- PtSeTe(010) [P2<sub>1</sub>/m, No. 11], 9.8 Å film: AM05 (remark: doubtful: it includes the strain energy of another functional's geometry) specific surface energy 0.9 J m-2
- Pt<sub>2</sub>Pd<sub>2</sub>Sn(110) [C2/m, No. 12], 10.2 Å film: TM (remark: doubtful: it includes the strain energy of another functional's geometry) specific surface energy 2.2 J m-2